Relaxed structures from a DFT study of interstitial O near the interface of amorphous Al2O3 on amorphous SiO2

They can include metastable forms and reference structures, such as a clean host or a free molecule. Learned potentials proposed many of the starting structures, and made any amorphous part.

A periodic cell (Al104O297Si70, charge -2), relaxed in HSE06:
471
Lattice="11 11 0 -11 11 0 0 0 24.3453" pbc="T T T"
Al 2.498 2.88 0.115
Al 2.386 8.435 0.076
Al -5.649 11.997 0.133
Al 2.352 19.429 0.073
O 2.862 6.299 0.19
Si 7.146 7.385 0.236
Al 5.385 11.967 0.165
Al 2.518 13.868 0.177
O 2.863 17.325 0.237
Si -3.875 7.43 0.341
O 1.023 1.954 0.368
O -6.849 8.722 0.383
O 4.203 8.666 0.359
O 1.061 12.91 0.394
Si -2.098 16.117 0.411
Si -2.119 5.152 0.484
O -6.933 13.144 0.522
O 4.103 13.132 0.519
O -8.672 10.299 0.628
O 2.442 10.273 0.634
Al -5.014 15.778 0.574
Al 5.979 15.838 0.624
Al -10.183 11.228 0.79
Al 0.929 11.17 0.808
Al -0.497 2.807 0.892
Al -0.478 13.761 0.865
O 6.08 6.504 1.134
O -3.357 15.328 1.126
O -3.377 4.358 1.184
O -4.957 6.553 1.229
O 8.092 8.282 1.247
O -1.567 12.504 1.197
O 9.484 12.489 1.241
Al -1.156 18.74 1.25
Al -1.141 7.731 1.306
O -2.897 8.287 1.347
Al -7.202 10.038 1.622
O -1.427 17.005 1.628
O 2.593 3.674 1.718
O -1.437 6.009 1.714
O 1.84 7.971 1.701
Al 3.889 9.934 1.685
O -5.847 11.154 1.716
O 1.836 18.993 1.712
O 5.153 11.165 1.766
O 2.644 14.638 1.795
Al 2.368 6.291 1.918
Al 2.376 17.322 1.967
O -5.571 15.082 2.068
O 5.406 15.107 2.086
Al 4.186 13.911 2.2
Al -6.872 13.97 2.217
O -0.105 3.537 2.443
O -0.074 14.513 2.399
O 0.641 10.792 2.536
O -10.39 10.873 2.545
Al -2.496 12.242 2.591
Al 8.493 12.273 2.611
O -0.498 19.525 2.615
O -0.468 8.462 2.689
Al 7.399 9.082 2.836
O -3.499 10.808 2.814
O 7.512 10.824 2.839
Al 5.454 6.745 2.863
O 5.791 8.441 2.855
O 1.187 16.499 2.938
Al 1.246 20.189 2.904
Al -3.899 4.101 3.049
O 1.195 5.512 2.967
Al -5.583 6.749 2.984
O -5.179 8.421 3.041
Al -3.576 9.063 2.958
Al 1.266 9.106 2.984
O 7.051 13.26 3.041
Al -3.853 15.094 2.987
Al -0.675 16.112 2.992
Al -0.717 5.114 3.109
O 3.721 6.396 3.092
O -3.926 13.251 3.079
Al 1.52 3.688 3.171
O -7.934 9.849 3.197
O 3.059 9.764 3.223
Al 1.518 14.649 3.211
O 3.662 17.433 3.219
Al -5.08 11.833 3.252
Al 5.907 11.845 3.332
O -6.617 12.905 3.587
O 4.424 12.977 3.658
O -2.227 15.358 3.674
O -2.28 4.357 3.752
Al 0.321 11.83 3.928
O 1.641 12.971 3.912
O -4.574 16.618 3.861
Al 0.263 0.872 3.956
O -1.422 1.421 4.019
O 1.538 2.057 4.025
O -4.699 5.55 3.959
O -1.391 12.35 3.969
O -2.634 19.352 4.087
O -2.594 8.368 4.206
O 2.923 3.988 4.25
O -0.813 17.237 4.325
Al -0.817 18.965 4.347
Al -0.795 7.952 4.429
O -0.808 6.215 4.464
O 2.746 15.039 4.457
O 0.96 19.537 4.529
O 0.976 8.502 4.638
O 5.48 10.643 4.598
Al 3.109 5.681 4.682
Al -7.108 10.223 4.711
O -5.441 10.8 4.663
Al 3.794 10.151 4.769
Al 3.014 16.724 4.809
Al -7.843 13.297 4.96
Al 3.168 13.311 5.011
Al -1.567 13.34 5.427
O -0.147 14.353 5.412
Al -1.82 16.141 5.359
Al -1.682 2.436 5.463
Al -1.855 5.139 5.502
O -10.78 10.867 5.455
O 0.223 10.907 5.461
O -0.371 3.615 5.555
O -7.448 8.754 5.644
O -8.011 11.499 5.56
O 3.003 11.525 5.576
O 4.511 5.572 5.674
O 3.504 8.688 5.724
Al -4.731 16.902 5.721
Al -4.801 5.895 5.823
Al 7.887 8.171 5.807
O 4.399 16.637 5.827
O -3.08 6.319 5.934
O 2.098 6.379 5.94
Al -3.12 8.122 5.955
O 6.593 12.604 5.98
O -2.61 14.614 6.047
O -2.975 17.351 5.968
Al 1.863 19.303 5.983
O 7.979 9.997 6.101
Al 6.47 10.921 6.088
O 1.963 17.563 6.112
O -2.758 3.631 6.164
O 6.113 7.675 6.207
Al 1.784 8.157 6.187
O -1.128 8.386 6.246
O -3.059 9.976 6.185
Al -4.499 11.003 6.23
O -1.179 19.308 6.193
O -4.933 7.677 6.285
Al -1.324 10.373 6.469
Al 9.679 10.431 6.455
O -4.446 12.663 6.515
Al -9.401 11.126 6.551
Al 1.59 11.214 6.57
O -7.495 13.965 6.633
O -1.522 12.193 6.747
O 9.533 12.246 6.734
O 3.548 13.934 6.721
O -0.701 16.466 6.773
Al 4.71 8.45 6.964
Al -6.307 8.493 6.977
Al 6.876 13.955 6.997
O -4.849 15.568 7.004
O -0.938 5.611 7.067
Al -3.873 14.126 7.128
Al 0.001 14.903 7.051
Al -0.17 4.073 7.24
Al 4.393 4.519 7.17
O -5.525 10.047 7.213
O 5.566 9.972 7.199
O 6.048 15.538 7.16
O -9.361 9.512 7.339
Al 4.269 15.593 7.322
O 1.748 9.69 7.353
O 1.504 4.248 7.637
Al -1.193 17.929 7.631
O 1.296 1.433 7.665
Al -0.746 7.24 7.738
O 1.207 12.52 7.677
O 1.573 15.255 7.679
Al 1.981 5.939 7.8
O 1.045 7.456 7.798
Al 1.813 16.973 7.874
Al 2.49 2.837 8.183
O 3.712 5.918 8.174
O -1.018 10.373 8.221
O 10.088 10.495 8.211
Al -0.436 1.283 8.296
Al -0.551 12.254 8.33
Al 2.533 13.837 8.277
O 3.52 17.04 8.287
O -2.376 7.883 8.446
O -0.903 14.095 8.37
O -0.86 3.03 8.517
O -7.081 8.836 8.542
O 0.444 18.01 8.462
O 3.984 8.782 8.584
O -2.239 19.195 8.554
O 6.725 13.494 8.68
O -2.316 16.748 8.735
O -3.653 14.291 8.93
O -6.762 14.647 8.919
Al 2.338 9.34 9.002
Al -8.633 9.428 9.024
Al -5.374 9.801 8.978
Al 5.642 9.752 8.973
O 4.182 14.821 9.015
O -3.743 10.652 9.123
Al -2.351 9.571 9.173
Al 8.796 9.832 9.22
O 7.241 10.63 9.167
Al -2.049 15.076 9.298
O -3.054 4.718 9.412
Al -3.265 18.063 9.405
O -0.669 6.442 9.456
O 4.908 11.341 9.452
Al 6.12 15.007 9.548
Al -2.444 6.408 9.574
O 6.254 8.049 9.629
O -6.014 11.297 9.714
Al -1.948 3.416 9.848
O -4.846 8.401 9.838
Al -5.184 14.698 9.777
O 1.899 2.775 9.879
O 1.843 5.527 9.865
O 1.908 13.719 9.939
Al 3.746 5.415 9.993
O 2.332 10.847 9.953
O -8.587 10.902 9.973
Al 6.524 12.172 9.976
O -0.246 11.975 10.145
Al 3.783 16.423 10.083
O 1.736 16.484 10.127
O -0.067 1.031 10.177
Al 0.674 17.915 10.241
O -5.371 5.541 10.277
O -5.373 16.353 10.303
O 1.839 19.278 10.328
O 1.858 8.174 10.377
O 8.497 12.754 10.444
Al -4.37 11.746 10.473
Al 0.603 6.779 10.653
O -1.757 9.852 10.781
Al 1.496 12.223 10.777
Al -9.367 12.313 10.814
O 9.217 10.181 10.867
Al 4.011 10.988 10.914
O -1.325 15.179 10.867
O -2.764 12.285 10.966
O 6.059 13.816 10.987
O -0.928 4.143 11.12
Al 1.47 4.083 11.094
O 4.007 6.883 11.084
O -2.969 6.984 11.128
Al -5.091 7.211 11.064
Al -6.993 10.858 11.107
Si -1.46 11.37 11.149
Si 9.6 11.699 11.092
O -5.099 13.508 11.093
O -3.236 17.758 11.129
O 3.973 17.961 11.106
O -0.711 18.333 11.146
Al 5.847 7.037 11.171
Al 1.581 14.978 11.248
O 3.241 4.198 11.618
Si 3.032 8.101 11.559
O 3.914 9.397 11.583
O 5.862 11.273 11.598
Si 2.906 19.04 11.624
O -0.406 7.722 11.737
O 3.353 15.231 11.658
O -7.407 9.408 11.948
O -5.232 11 11.924
O -7.936 12.05 12.047
O 3.05 12.019 11.985
Si -1.952 18.077 12.123
O 0.958 2.507 12.207
O 1.023 5.552 12.163
O 0.904 13.359 12.154
O -3.186 4.079 12.346
Si -1.846 7.382 12.293
O -3.464 15.078 12.337
Si -1.866 15.295 12.378
Si 6.51 14.187 12.514
Si -1.657 4.503 12.562
O -0.847 11.573 12.643
O 9.891 12.044 12.632
Si -4.618 14.032 12.598
O 0.923 15.956 12.571
O -4.97 7.796 12.741
O 6.004 7.808 12.739
O 1.954 18.403 12.756
O 2.319 7.687 12.952
O -1.698 16.762 13.018
O -1.675 5.983 13.124
O -2.409 19.247 13.127
Si 3.616 4.055 13.203
Si 6.152 11.4 13.181
Si -0.262 12.966 13.238
Si 3.78 15.126 13.23
Si -0.212 2.202 13.33
O -2.475 8.436 13.325
O 6.891 12.844 13.348
O -5.785 14.913 13.296
O 5.394 15.07 13.291
O -1.303 14.167 13.359
Si 1.72 6.267 13.463
Si -4.967 11.32 13.485
O -4.204 12.762 13.514
Si 1.646 16.997 13.532
Si 3.308 12.168 13.592
O -0.971 3.567 13.666
Si 7.077 8.521 13.685
Si -7.805 12.165 13.679
Si -4.021 8.485 13.814
O 6.947 10.148 13.781
O 3.242 13.748 13.923
O 2.954 5.323 13.961
O 4.735 11.529 13.955
O -7.967 13.744 13.985
O 3.081 16.357 14.029
O -4.253 10.078 14.169
O -6.396 11.598 14.182
O -8.888 11.229 14.412
O 2.243 11.293 14.426
O 0.676 6.482 14.655
O 0.681 17.401 14.749
O 0.094 1.671 14.814
O 0.136 12.685 14.773
O 6.964 7.943 15.197
O -4.137 7.758 15.258
Si 1.117 11.66 15.521
Si -9.948 11.631 15.562
Si 0.022 6.563 16.114
O 0.382 10.357 16.087
Si 0 17.535 16.178
O 0.293 21.36 16.152
O -1.149 5.476 16.4
O -0.611 8.025 16.394
O -1.175 16.447 16.444
O -0.641 19.005 16.427
Si -4.16 7.862 16.848
Si 6.854 7.933 16.792
O -9.192 12.367 16.761
O 1.809 12.388 16.761
O 1.201 6.299 17.176
O 5.408 7.363 17.244
Si -0.258 9.378 17.194
O -3.9 9.436 17.287
O 7.099 9.486 17.295
O 1.158 17.317 17.27
Si -0.292 20.342 17.255
O -5.578 7.275 17.353
O -3.198 17.783 17.432
O -3.161 6.764 17.49
O -2.87 12.239 17.541
O 8.192 12.232 17.568
O 1.728 3.779 17.677
Si -2.115 5.569 17.707
O 1.669 14.778 17.687
Si -2.179 16.571 17.715
O -2.754 4.059 17.914
O 3.201 8.354 17.928
O -1.521 10.063 17.91
O -2.845 15.072 17.92
O -7.782 8.313 17.969
O 9.464 10.008 18.02
Si -3.017 10.629 17.998
Si 7.992 10.641 18.048
Si 1.882 2.243 18.088
Si 1.852 13.245 18.095
Si 1.882 5.288 18.21
O 3.442 5.725 18.245
Si 4.228 7.153 18.291
Si 1.837 16.268 18.262
O 3.401 16.684 18.32
Si -6.785 7.095 18.361
O 0.716 9.025 18.426
O 0.721 19.984 18.449
Si -3.001 13.564 18.538
Si 8.046 13.568 18.546
O -7.678 12.998 18.787
O 3.293 13.03 18.802
O -1.236 6.122 18.961
Si -8.792 8.996 19.017
Si 2.202 9.021 18.998
O -1.318 17.123 18.984
O 0.775 1.729 19.176
O -8.375 10.517 19.245
O 0.754 12.701 19.179
O -4.466 13.31 19.215
O 6.557 13.344 19.181
O 2.638 10.532 19.257
O -3.668 10.794 19.485
O 7.314 10.831 19.519
O 1.126 5.334 19.652
O 1.056 16.284 19.689
O -1.917 2.455 19.807
O 4.711 7.282 19.848
O -1.932 13.469 19.774
O -6.303 7.228 19.914
Si -7.647 11.796 19.871
Si 3.339 11.826 19.883
Si -4.636 11.948 20.101
Si 6.355 12.01 20.104
O -6.142 11.405 20.151
O 4.851 11.465 20.16
Si -0.32 5.786 20.257
Si -0.383 16.778 20.267
O 2.337 8.14 20.352
O 2.34 19.14 20.385
Si 0.834 1.423 20.784
Si 0.813 12.419 20.791
O -1.256 4.716 21.015
O -1.318 15.722 21.043
Si -7.357 7.505 21.118
Si 3.66 7.528 21.069
O -8.575 12.261 21.142
Si -1.397 3.15 21.189
O 2.405 12.276 21.153
Si -1.431 14.148 21.172
O 0.017 0.138 21.288
O 0.011 11.133 21.316
O -0.026 6.837 21.416
O -0.048 17.844 21.398
O 0.104 2.642 21.54
O 0.071 13.646 21.523
O -4.337 12.264 21.621
O 6.634 12.383 21.618
O 3.375 6.192 21.916
O 3.318 17.18 21.962
O -6.675 8.586 22.099
O 4.307 8.627 22.056
O -1.05 8.994 22.139
O -1.057 20.005 22.093
O -2.413 2.843 22.398
O -2.454 13.827 22.371
Si 10.124 10.538 22.52
Si -0.846 10.526 22.569
Si 0.004 18.892 22.615
Si 0.005 7.87 22.653
O 8.69 11.251 22.67
O -2.272 11.246 22.759
Si -3.275 12.5 22.796
Si 7.721 12.529 22.785
O 1.521 19.353 22.931
O 1.522 8.333 22.955
O 2.506 4.033 23.212
Si 3.424 5.345 23.295
O 2.505 15.038 23.292
Si 3.416 16.353 23.348
Si -5.953 9.149 23.396
Si 5.068 9.124 23.361
O -5.908 10.721 23.367
O 5.174 10.691 23.389
O 6.479 8.329 23.495
O -4.529 8.4 23.611
O -6.044 15.886 23.584
O 4.96 15.936 23.622
O -2.962 17.21 23.87
O -3.002 6.249 23.958
O -0.104 10.51 23.98
O -0.175 21.53 23.952
O -0.539 7.386 24.095
O -4.135 12.735 24.134
O -0.525 18.408 24.057
O 6.899 12.714 24.153
O -1.007 15.115 24.224
O -1.039 4.156 24.264
